Simulation summary

When TiRb2F6 in P6_3mc, hexagonal is calculated with DFT-r2SCAN, the r2SCAN band gap without spin-orbit coupling is 5.59 eV. When Al5Pd4Rh in P4/mmm, tetragonal is calculated with DFT-r2SCAN, the CIE L* is 76, the CIE 1976 a* coordinate is 11, the CIE 1976 b* coordinate is 34 and the C* is 35. When AlMnV in P4/nmm, tetragonal is calculated with DFT-r2SCAN, the interband imaginary permittivity ε″ at 0.5 eV is 45, the interband imaginary permittivity ε″ at 0.75 eV is 42, the interband imaginary permittivity ε″ at 1 eV is 23, the interband imaginary permittivity ε″ at 1.25 eV is 23, the interband imaginary permittivity ε″ at 1.5 eV is 23 and the interband imaginary permittivity ε″ at 2 eV is 25. We ran DFT-r2SCAN on BeIrAcN in P4/nmm, tetragonal and found that its reflectance at 450 nm is 41 %, its reflectance at 550 nm is 55 %, its reflectance at 633 nm is 56 % and its reflectance at 650 nm is 57 %. When C10H4Fe2O7S in P-1, triclinic is calculated with r2SCAN+SOC, the spin-orbit-induced spin splitting in the valence band is 0.00 meV, the valence-band spin-splitting constant is 0.00 eV Å, the conduction-band spin splitting Δ_c is 0.00 meV and the linear spin-splitting coefficient of the conduction band is 0.00 eV Å. When Au3Cu2La3 in Cmcm, orthorhombic is calculated with DFT-r2SCAN, the CIE L* is 79, the CIE 1976 a* coordinate is 4, the CIE 1976 b* coordinate is 11 and the C* is 12. We ran DFT-HSE06 on Ag2BiGeSe4 in Pmn21 and found that its computed band gap is 0.00 eV. When BiPd4Sb in C2/m, monoclinic is calculated with DFT-r2SCAN, the magnitude of the Sb quadrupole coupling constant is 104 MHz and the highest ν_NQR(Sb) is 31.3 MHz. When CaPdTe in P63/mmc is calculated with DFT-r2SCAN, the fraction of incident sunlight absorbed by an opaque specimen is 62 %, the daylight transmittance of a 10 nm film is 27 %, the width of the hyperbolic region is 0.00 eV and the average imaginary part of the interband relative permittivity (800–2500 nm) is 3.0. When Np3LaNa4Se8 in R-3m, rhombohedral is calculated with r2SCAN+rVV10, the electron band mass is 0.52 m_e. We ran r2SCAN+SOC on PdMo2V3 in P4/mmm, tetragonal and found that its magnetocrystalline anisotropy coefficient is -0.21 MJ/m³ and its MAE is -0.055 meV per magnetic atom. We ran r2SCAN+rVV10 on SnGa4Ba4Se12 in P-42_1c, tetragonal and found that its E(VB) − E(VB−1) is 0.00 eV. We ran r2SCAN+U on Ba3Np2PuO9 in P-3m1 and found that its computed lowest direct bandgap is 1.44 eV and its computed electronic band gap E_g with SOC included is 1.50 eV. When SnEuSbO6 in P312, trigonal is calculated with DFT-HSE06, the computed lowest direct bandgap is 3.34 eV. We ran DFT-r2SCAN on Rh6ScSiP3 in P-6, hexagonal and found that its interband imaginary permittivity ε″ at 3 eV is 16 and its interband imaginary permittivity ε″ at 5 eV is 9.7. We ran DFT-r2SCAN on IrNi5Hf2 in Pbam, orthorhombic and found that its nearest-neighbour Hf–Ni distance is 2.61 angstrom, its nearest-neighbour spacing d(Ni–Ni) is 2.62 angstrom and its nearest-neighbour Ni–Ir distance is 2.65 angstrom. When IrAuS2 in P6_3/mmc, hexagonal is calculated with r2SCAN shifted to the HSE06 gap, the long-wavelength refractive index is 3.12, the high-frequency dielectric constant is 9.75, the RI at 589 nm is 3.55, the Δn (long-wavelength limit) is 0.157, the birefringence at a wavelength of 589 nm is 0.442 and the absorption threshold for vertical transitions at α = 1 μm⁻¹ is 2.42 eV. When NbSnF6 in C2/m, monoclinic is calculated with DFT-r2SCAN, the V_zz at the Sn nucleus is -1.90 ×10²¹ V/m², the EFG asymmetry (Sn) is 0.15, the V_zz at the Nb nucleus is -12.2 ×10²¹ V/m², the EFG asymmetry (Nb) is 0.66, the magnitude of the Nb quadrupole coupling constant is 94.4 MHz and the highest ν_NQR(Nb) is 15.2 MHz. When Pt4Sc3Ca in P4/mmm, tetragonal is calculated with DFT-r2SCAN, the mean Bader effective charge Q_B of Ca is 1.37 e, the mean Bader effective charge Q_B of Sc is 1.68 e and the mean Bader effective charge Q_B of Pt is -1.60 e. We ran DFT-r2SCAN on W3TaTi in Cm, monoclinic and found that its PDOS(E_F) of titanium 3d orbitals per eV per atom of Ti is 1.19, its PDOS(E_F) of tantalum 5d orbitals per eV per atom of Ta is 0.42 and its PDOS(E_F) of tungsten 5d orbitals per eV per atom of W is 0.52. We ran DFT-r2SCAN on AuMgLiS2 in Pccm, orthorhombic and found that its 5d orbital population per Au atom (occupied states) is 9.5, its normalized first moment of the occupied Au 5d projected density of states about the VBM is -3.30 eV, its 3p orbital population per S atom (occupied states) is 5.1 and its normalized first moment of the occupied S 3p projected density of states about the VBM is -2.38 eV. We ran DFT-r2SCAN on LaAu2S4O16 in C2/m, monoclinic and found that its hole mass 11° off [101] is 5.0 m_e, its b-axis hole mass m_h,b is 5.2 m_e and its hole mass 8° off [10−1] is 35 m_e. We ran DFT-r2SCAN on TaNb2Ge6 in C222 and found that its ρ × λ (worst axis) is 18.8 ×10⁻¹⁶ Ω m². When AlZrPd2 in P4/mmm, tetragonal is calculated with DFT-r2SCAN, the mean Bader effective charge Q_B of Pd is -1.57 e, the mean Bader effective charge Q_B of Zr is 1.30 e and the mean Bader effective charge Q_B of Al is 1.84 e.